Calculated properties

Calculations on the band of the antisymmetric P-H stretch of PH2 bonded to Si (one mode per cell) at the reacting site after the step PH3(g) → PH2* + H* (at an adatom and the nearest rest atom (bare Si and bare Si)) on clean Si(111)-2×2 with adatoms (simulation cell of 1.5 nm²) with PBEsol (remark: not checked against measurements; the product may have lower forms; rough, from few k-points) yield an integrated IR absorption intensity per cell, summed over both in-plane polarisations of 38 km/mol.

With PBEsol, we obtain for the band of the Hf-O stretch of OH bonded to Hf (mixed with the Zr-O stretch of O bonded to Hf and Zr; one mode per cell) at the reacting site after the step Hf-O-H* + ZrCl4 → Hf-O-ZrCl3* + HCl (earlier: HfCl4 binds at O-H and loses Cl as HCl, then H2O replaces the grafted group's Cl with OH, releasing HCl (three times)) on hydroxylated α-cristobalite SiO2(101) (single silanols, 4.9 OH/nm²) (simulation cell of 1.6 nm²) (remark: not checked against measurements; the product may have lower forms) a surface-normal component of the infrared intensity per cell of 7.7 km/mol.